{"compound": "C32H26N2", "space_group": "P-1, No. 2", "method": "r2SCAN+rVV10 shifted to the HSE06 gap", "n∞": 1.87, "ε∞": 3.51, "real part of the complex refractive index at 589 nm": 1.97, "birefringence Δn at long wavelengths": 0.304, "birefringence at 589 nm": 0.441, "Abbe no.": 9.5}
{"compound": "Co4GaS8", "space_group": "F-43m, No. 216", "method": "r²SCAN", "ρ_calc [g/cm³]": 4.31}
{"compound": "Ag3Ga2Al", "space_group": "Pmmn, No. 59", "method": "r²SCAN", "modulus of the aluminum nuclear quadrupole coupling e²Qq/h [MHz]": 5.44, "highest Al NQR frequency [MHz]": 1.60}
{"compound": "Ca2AlSi", "space_group": "P21/m, No. 11", "method": "r²SCAN", "closest Al–Si contact distance [Å]": 2.53, "closest Ca–Si contact distance [Å]": 3.14}
{"compound": "Nb2VIr", "space_group": "P42/mmc, No. 131", "method": "r²SCAN", "niobium 4d density of states at the Fermi energy per eV per niobium atom": 0.50, "vanadium 3d density of states at the Fermi energy per eV per vanadium atom": 1.08, "iridium 5d density of states at the Fermi energy per eV per iridium atom": 0.38}
{"compound": "tin(II) metaphosphate (SnP2O6)", "space_group": "C2/c, No. 15", "method": "r²SCAN", "average QTAIM charge of Sn [e]": 1.63, "average QTAIM charge of P [e]": 3.87, "average QTAIM charge of O [e]": -1.56}
{"compound": "Ba2MgSi2O7", "space_group": "C2/c", "method": "r²SCAN", "hole mass 14° off the bc-plane normal [m_0]": 2.7, "mh* (∥ b) [m_0]": 6.0, "hole mass 14° off the c-axis [m_0]": 18}
{"compound": "Yb2Pt", "space_group": "Pnma, No. 62", "method": "r²SCAN", "mean atomic volume [Å³/atom]": 24.4}